Simulation summary

- Mg₃Sn₂P₄Te (space group P1): r2SCAN with spin-orbit coupling uniaxial spin fraction at the CB edge (r2SCAN) 54 %, r2SCAN overall share of conduction-band-edge spins along a single axis 54 %, valley splitting Δv of the valence band edge at the r²SCAN level 0.000 meV